trigonal Ga2SeS (space group P-3m1) by r2SCAN+D4 => total magnetic moment per atom 0.00 μB per atom
tetragonal MgZr3Zn4 (space group I4/mmm) by r2SCAN with the coupling to phonons => γ (r2SCAN, with SOC correction if any) 8.45 mJ/(mol K²)
cubic In3AlBi4 (space group P-43m) by r2SCAN+rVV10 => average volume per atom 33.2 Å^3/atom
Mg3Se2S (space group Cc) by HSE06 => lattice contribution to the a-axis thermal conductivity at 300 K (HSE06 + BTE) 13.18 W/(m K), lattice thermal conductivity along the b axis at 300 K from the Boltzmann transport equation with HSE06 11.03 W/(m K), component of the lattice thermal conductivity tensor along c at 300 K (DFT-HSE06, BTE) 13.07 W/(m K), mean free path above which phonons carry half of the heat at 300 K (Boltzmann transport, HSE06) 133.4 nm, κL,avg (300 K, isotopically pure, BTE, HSE06) 12.87 W/(m K), 4-phonon scattering normalised by total scattering for heat-transporting modes at 300 K (phonon Boltzmann equation, HSE06 hybrid DFT) 9.7 %